Calculated properties

Crystal	Space group	Case	Theory	Remark	Result
hexagonal Hf	#194	sheared along [1-100] on (0001), cell otherwise free to relax	DFT (PBEsol)	-	true shear stress (at 1.4% shear strain) 0.74 GPa; true shear stress (at 3.5% shear strain) 1.81 GPa; true shear stress (at 7% shear strain) 3.39 GPa; true shear stress (at 10.5% shear strain) 4.59 GPa; true shear stress (at 12.2% shear strain) 5.03 GPa; true shear stress (at 14% shear strain) 5.33 GPa
orthorhombic Si2Ti	#63	C49 structure with a < c < b, shear stress on (001) along [100] only, all other components zero	DFT (PBEsol)	past the first instability in r2SCAN	true shear stress (at 17.5% shear strain) 18.8 GPa; true shear stress (at 21% shear strain) 18.9 GPa; true shear stress (at 24.5% shear strain) 18.5 GPa
hexagonal Si2Ta	#180	C40 crystal, shear plane (0001), shear direction [01-10], cell otherwise free to relax	DFT (PBEsol)	-	true shear stress (at 1.4% shear strain) 1.97 GPa; true shear stress (at 3.5% shear strain) 4.89 GPa; true shear stress (at 7% shear strain) 9.62 GPa; true shear stress (at 10.5% shear strain) 14.0 GPa; true shear stress (at 14% shear strain) 17.6 GPa; true shear stress (at 17.5% shear strain) 20.2 GPa
cubic CuZn	#221	sheared along [1-11] on (110), cell otherwise free to relax	DFT (PBEsol)	so low a stress is rough, and there may be a later peak	true shear stress (at 1.4% shear strain) 0.11 GPa; true shear stress (at 2.4% shear strain) 0.26 GPa; true shear stress (at 3% shear strain) 0.34 GPa; true shear stress (at 3.5% shear strain) 0.41 GPa; true shear stress (at 4.4% shear strain) 0.47 GPa; true shear stress (at 4.9% shear strain) 0.48 GPa
orthorhombic Ni2Si	#62	Co2Si-type, b < a < c, (010)[001] shear, all other stress components relaxed	r2SCAN meta-GGA	-	true shear stress (at 21% shear strain) 6.34 GPa; true shear stress (at 24.5% shear strain) 5.97 GPa
Ni2Al3	P-3m1	D513 structure, in shear on (0001) along [-12-10], other stresses relaxed	DFT (PBEsol)	the indices depend on the axes' setting, which may be turned 180° about c from the usual one	true shear stress (at 1.4% shear strain) 1.35 GPa; true shear stress (at 3.5% shear strain) 3.34 GPa; true shear stress (at 7% shear strain) 6.52 GPa; true shear stress (at 10.5% shear strain) 9.54 GPa; true shear stress (at 14% shear strain) 12.2 GPa; true shear stress (at 17.5% shear strain) 14.0 GPa
tetragonal Sn	#141	white-tin-type structure, (010)[001] shear, other stresses relaxed	RPBE	so low a stress is rough, and there may be a later peak; past the peak, where the crystal may have given way	true shear stress (at 4.8% shear strain) 0.53 GPa
tetragonal O2Ti	#136	rutile structure, shear on the (001) plane in the [010] direction, remaining stresses relaxed to zero	DFT (PBEsol)	past the first instability in r2SCAN	true shear stress (at 3.5% shear strain) 4.19 GPa; true shear stress (at 7% shear strain) 8.37 GPa; true shear stress (at 10.5% shear strain) 12.5 GPa; true shear stress (at 14% shear strain) 16.5 GPa; true shear stress (at 17.5% shear strain) 20.3 GPa; true shear stress (at 21% shear strain) 24.1 GPa
hexagonal BeO	#186	wurtzite phase, under pure shear stress on the (10-10) plane in the [-12-10] direction	DFT (PBEsol)	-	true shear stress (at 1.4% shear strain) 2.16 GPa; true shear stress (at 3.5% shear strain) 5.37 GPa; true shear stress (at 7% shear strain) 10.5 GPa; true shear stress (at 10.5% shear strain) 15.1 GPa; true shear stress (at 14% shear strain) 19.1 GPa; true shear stress (at 17.5% shear strain) 22.3 GPa
Ge	#227	ordered substitutional alloy with In occupying 1/16 of the Ge sites, charge-neutral Ge15In cell with F-43m symmetry, sheared on the (111) plane in the [11-2] direction, remaining stresses relaxed to zero	RPBE	-	true shear stress (at 21% shear strain) 4.14 GPa; true shear stress (at 24.5% shear strain) 4.31 GPa; true shear stress (at 28% shear strain) 4.23 GPa; true shear stress (at 31.5% shear strain) 4.13 GPa
cubic CoSi	#198	B20 structure, relaxed shear on (001) along [110]	RPBE	-	true shear stress (at 1.4% shear strain) 1.61 GPa; true shear stress (at 3.5% shear strain) 4.04 GPa; true shear stress (at 7% shear strain) 7.91 GPa; true shear stress (at 10.5% shear strain) 11.5 GPa; true shear stress (at 14% shear strain) 14.6 GPa; true shear stress (at 17.5% shear strain) 17.1 GPa
cubic CoSi2	#225	CaF2-type lattice under a superposed triaxial tension of 2 GPa, sheared in the (001) plane in the [110] direction, other stresses relaxed, referenced to the hydrostatic state	DFT (PBEsol)	past the first instability in r2SCAN	true shear stress (at 14% shear strain) 9.77 GPa; true shear stress (at 17.5% shear strain) 11.5 GPa; true shear stress (at 21% shear strain) 15.1 GPa; true shear stress (at 24.5% shear strain) 18.6 GPa; true shear stress (at 28% shear strain) 21.6 GPa; true shear stress (at 31.5% shear strain) 23.7 GPa
orthorhombic HfO2	#29	polar orthorhombic structure with a > c > b, (001) plane sheared in the [010] direction, all other stresses relaxed to zero	RPBE	-	true shear stress (at 1.4% shear strain) 1.17 GPa; true shear stress (at 3.5% shear strain) 2.90 GPa; true shear stress (at 7% shear strain) 5.62 GPa; true shear stress (at 8.8% shear strain) 6.78 GPa; true shear stress (at 9.6% shear strain) 7.25 GPa; true shear stress (at 10.1% shear strain) 7.41 GPa
hexagonal AlCTi2	#194	Mₙ₊₁AXₙ structure, (0001) plane sheared along [2-1-10], remaining stresses relaxed to zero	RPBE	-	true shear stress (at 1.4% shear strain) 1.48 GPa; true shear stress (at 3.5% shear strain) 3.61 GPa; true shear stress (at 7% shear strain) 6.74 GPa; true shear stress (at 10.5% shear strain) 8.95 GPa; true shear stress (at 12.2% shear strain) 9.60 GPa; true shear stress (at 14% shear strain) 9.87 GPa
Rh	Fm-3m	in shear on (110) along [1-10], other stresses relaxed	RPBE	-	true shear stress (at 1.4% shear strain) 1.56 GPa; true shear stress (at 3.5% shear strain) 3.87 GPa; true shear stress (at 7% shear strain) 7.51 GPa; true shear stress (at 10.5% shear strain) 10.8 GPa; true shear stress (at 14% shear strain) 13.6 GPa
tetragonal F2Mg	#136	rutile structure, shear on the (110) plane in the [001] direction, remaining stresses relaxed to zero	DFT (PBEsol)	-	true shear stress (at 1.4% shear strain) 0.73 GPa; true shear stress (at 3.5% shear strain) 1.83 GPa; true shear stress (at 7% shear strain) 3.63 GPa; true shear stress (at 10.5% shear strain) 5.37 GPa; true shear stress (at 14% shear strain) 6.96 GPa; true shear stress (at 17.5% shear strain) 8.33 GPa
cubic CTa	#225	sheared along [1-10] on (110), cell otherwise free to relax	DFT (PBEsol)	-	true shear stress (at 1.4% shear strain) 4.84 GPa; true shear stress (at 3.5% shear strain) 11.6 GPa; true shear stress (at 7% shear strain) 21.6 GPa
cubic RuSi	#221	sheared along [100] on (001), cell otherwise free to relax	r2SCAN meta-GGA	past the first instability in r2SCAN	true shear stress (at 35% shear strain) 24.4 GPa
hexagonal CdSe	#186	wurtzite phase, under pure shear stress on the (0001) plane in the [1-100] direction	DFT (PBEsol)	-	true shear stress (at 1.4% shear strain) 0.18 GPa; true shear stress (at 3.5% shear strain) 0.45 GPa; true shear stress (at 7% shear strain) 0.88 GPa; true shear stress (at 10.5% shear strain) 1.28 GPa; true shear stress (at 14% shear strain) 1.62 GPa; true shear stress (at 17.5% shear strain) 1.89 GPa
cubic CuI	#216	sheared along [-1-12] on (111), cell otherwise free to relax	RPBE	-	true shear stress (at 21% shear strain) 2.47 GPa; true shear stress (at 22.8% shear strain) 2.60 GPa; true shear stress (at 23.4% shear strain) 2.64 GPa; true shear stress (at 24.5% shear strain) 2.58 GPa
CdS	P63mc	wurtzite structure, in shear on (0001) along [2-1-10], other stresses relaxed	r2SCAN meta-GGA	-	true shear stress (at 1.4% shear strain) 0.21 GPa; true shear stress (at 3.5% shear strain) 0.52 GPa; true shear stress (at 7% shear strain) 1.02 GPa; true shear stress (at 10.5% shear strain) 1.48 GPa; true shear stress (at 14% shear strain) 1.89 GPa; true shear stress (at 17.5% shear strain) 2.24 GPa
tetragonal Al3Ta	#139	D0₂₂-type, [1-11] shear on (110), only the resolved shear stress nonzero	r2SCAN meta-GGA	past the first instability in r2SCAN	true shear stress (at 21% shear strain) 15.5 GPa; true shear stress (at 24.5% shear strain) 15.2 GPa
tetragonal AlTi	#123	L1_0, shear on (110) along [1-10] with the remaining stress components relaxed to zero	DFT (PBEsol)	-	true shear stress (at 21% shear strain) 7.02 GPa; true shear stress (at 22.4% shear strain) 7.09 GPa; true shear stress (at 24.5% shear strain) 6.94 GPa; true shear stress (at 28% shear strain) 5.30 GPa
cubic HfN	#225	sheared along [11-2] on (111), cell otherwise free to relax	r2SCAN meta-GGA	-	true shear stress (at 21% shear strain) 34.0 GPa; true shear stress (at 24.5% shear strain) 37.2 GPa
cubic Ru	#225	sheared along [11-2] on (111) with all other stress components relaxed to a constant 2 GPa hydrostatic tension, stress and strain in excess of their hydrostatic values	DFT (PBEsol)	past the first instability in r2SCAN	true shear stress (at 10.5% shear strain) 15.9 GPa; true shear stress (at 14% shear strain) 20.0 GPa; true shear stress (at 17.5% shear strain) 22.9 GPa; true shear stress (at 21% shear strain) 24.2 GPa; true shear stress (at 24.5% shear strain) 23.4 GPa
tetragonal Pt2Si	#139	sheared along [100] on (011), cell otherwise free to relax	DFT (PBEsol)	-	true shear stress (at 1.4% shear strain) 1.56 GPa; true shear stress (at 3.5% shear strain) 3.87 GPa; true shear stress (at 5.2% shear strain) 5.81 GPa; true shear stress (at 6.1% shear strain) 6.76 GPa; true shear stress (at 7% shear strain) 7.71 GPa; true shear stress (at 7.9% shear strain) 8.53 GPa
GeTe	R3m	polar rhombohedral structure, in shear on (10-11) along [-12-10], other stresses relaxed	RPBE	-	true shear stress (at 1.4% shear strain) 0.44 GPa; true shear stress (at 3.5% shear strain) 1.09 GPa; true shear stress (at 5.2% shear strain) 1.57 GPa; true shear stress (at 6.1% shear strain) 1.77 GPa; true shear stress (at 7% shear strain) 1.90 GPa; true shear stress (at 7.4% shear strain) 1.88 GPa
cubic NNb	#225	sheared along [-1-12] on (111), cell otherwise free to relax	RPBE	in r2SCAN the structure is unstable, or nearly so, even before it's strained	true shear stress (at 1.4% shear strain) 1.79 GPa; true shear stress (at 3.5% shear strain) 4.80 GPa; true shear stress (at 7% shear strain) 10.0 GPa; true shear stress (at 10.5% shear strain) 14.5 GPa; true shear stress (at 14% shear strain) 17.3 GPa; true shear stress (at 17.5% shear strain) 18.7 GPa
tetragonal Al2Cu	#140	C16 crystal, shear plane (110), shear direction [1-11], cell otherwise free to relax	DFT (PBEsol)	-	true shear stress (at 18.8% shear strain) 6.85 GPa; true shear stress (at 21% shear strain) 6.65 GPa; true shear stress (at 24.5% shear strain) 6.68 GPa; true shear stress (at 28% shear strain) 6.71 GPa; true shear stress (at 31.5% shear strain) 6.47 GPa
NaCl	Fm-3m	in shear on (110) along [1-10], other stresses relaxed	RPBE	-	true shear stress (at 1.4% shear strain) 0.17 GPa; true shear stress (at 3.5% shear strain) 0.43 GPa; true shear stress (at 7% shear strain) 0.81 GPa; true shear stress (at 10.5% shear strain) 1.12 GPa; true shear stress (at 14% shear strain) 1.33 GPa
hexagonal BN	#194	layered hexagonal, shear on the (0001) plane toward [2-1-10], all other stress components held at zero	r2SCAN+rVV10	-	true shear stress (at 14% shear strain) 0.36 GPa
tetragonal Mo5Si3	#140	W5Si3-type phase, under pure shear stress on (110) along [1-11]	RPBE	-	true shear stress (at 1.4% shear strain) 1.73 GPa; true shear stress (at 3.5% shear strain) 4.26 GPa; true shear stress (at 7% shear strain) 8.22 GPa; true shear stress (at 10.5% shear strain) 11.6 GPa; true shear stress (at 14% shear strain) 14.1 GPa; true shear stress (at 17.5% shear strain) 15.8 GPa